DFT results

According to PBEsol, V₃Cu (space group Cmmm, No. 65) has a transverse speed of sound in a polycrystal of 2.835 km/s and an elastic Debye temperature of 409.2 K.
According to HSE06, CrAu₂Pd (space group P4/mmm, No. 123) has a transverse speed of sound in a polycrystal of 1.858 km/s and an elastic Debye temperature of 244.7 K.
At the Stillinger-Weber (force field) level, Cd₂ZnSeTeS (space group Cc, No. 9) shows a transverse speed of sound in a polycrystal of 2.352 km/s and an elastic Debye temperature of 260.6 K.
According to SOGGA, FeAlGa (space group Fdd2) has a transverse speed of sound in a polycrystal of 3.699 km/s and an elastic Debye temperature of 528.2 K.
According to PET-OMat-S (machine-learned potential), La₂Ag₅PtAl₄ (space group Cmmm, No. 65) has a transverse speed of sound in a polycrystal of 2.147 km/s and an elastic Debye temperature of 262.6 K.
According to EAM (force field), TaW3Ni2 (space group Fmm2) has a transverse speed of sound in a polycrystal of 2.792 km/s and an elastic Debye temperature of 380.4 K.
According to rVV10, Pt₃TeSOSe₃ (space group Cm, No. 8) has a transverse speed of sound in a polycrystal of 1.778 km/s and an elastic Debye temperature of 213.4 K.
According to PBEsol, PtCo₂Cu₃ (space group P-6m2, No. 187) has a transverse speed of sound in a polycrystal of 2.597 km/s and an elastic Debye temperature of 379.0 K.
According to PBEsol, Li₂HgSiS₂Se₂ (space group C2, No. 5) has a transverse speed of sound in a polycrystal of 1.922 km/s and an elastic Debye temperature of 229.6 K.
According to PET-OMat-S (machine-learned potential), Na₃Eu₂BiS₆ (space group C2/m, No. 12) has a transverse speed of sound in a polycrystal of 2.322 km/s and an elastic Debye temperature of 265.3 K.
According to r2SCAN, ordered Al₀.₂₅In₀.₇₅OF (space group P3m1, No. 156) has a transverse speed of sound in a polycrystal of 2.717 km/s and an elastic Debye temperature of 375.8 K.
At the MACE-MPA-0 (machine-learned potential) level, Cd₃Au₃Ag₂ (space group C2/m, No. 12) shows a transverse speed of sound in a polycrystal of 1.225 km/s and an elastic Debye temperature of 154.6 K.
According to r2SCAN, ZnTa2O6 (space group C2) has a transverse speed of sound in a polycrystal of 2.705 km/s and an elastic Debye temperature of 388.1 K.
At the PET-MAD-S 1.6 (machine-learned potential) level, ordered HgSn₀.₅Ge₀.₅As₁.₅P₀.₅ (space group P1, No. 1) shows a transverse speed of sound in a polycrystal of 2.000 km/s and an elastic Debye temperature of 224.4 K.
At the PBEsol level, ZnNi₂In (space group P4/mmm, No. 123) shows a transverse speed of sound in a polycrystal of 2.289 km/s and an elastic Debye temperature of 323.9 K.
At the PBEsol level, FePtF₆ (space group R-3, No. 148) shows a transverse speed of sound in a polycrystal of 1.990 km/s and an elastic Debye temperature of 277.9 K.
According to PBEsol, K₂CdTe₂ (space group Ibam, No. 72) has a transverse speed of sound in a polycrystal of 1.266 km/s and an elastic Debye temperature of 126.6 K.
At the HSE06 level, SrCu2SiS3Se (space group P1) shows a transverse speed of sound in a polycrystal of 2.170 km/s and an elastic Debye temperature of 258.9 K.
At the PBEsol level, ordered Zn₀.₅Hg₀.₅PbO₃ (space group R3, No. 146) shows a transverse speed of sound in a polycrystal of 2.196 km/s and an elastic Debye temperature of 310.2 K.
According to HSE06, La₂AuGe (space group Amm2, No. 38) has a transverse speed of sound in a polycrystal of 1.912 km/s and an elastic Debye temperature of 209.7 K.
According to MACE-MPA-0 (machine-learned potential), ordered ReSTe₀.₇₅Se₀.₂₅ (space group R3m, No. 160) has a transverse speed of sound in a polycrystal of 2.242 km/s and an elastic Debye temperature of 268.4 K.
According to EAM (force field), Ta₁₀CoCu (space group C2/m, No. 12) has a transverse speed of sound in a polycrystal of 1.833 km/s and an elastic Debye temperature of 238.9 K.
At the PET-OMAD-S (machine-learned potential) level, ordered Ba₀.₇₅Sr₀.₂₅Sn₂ (space group Pmn2₁, No. 31) shows a transverse speed of sound in a polycrystal of 1.507 km/s and an elastic Debye temperature of 154.1 K.
At the PBEsol level, Li₅BiF₈ (space group C2/m, No. 12) (remark: doubtful: it relaxed to a cell whose proportions differ from the given one's by over 8%) shows a transverse speed of sound in a polycrystal of 2.230 km/s and an elastic Debye temperature of 330.0 K.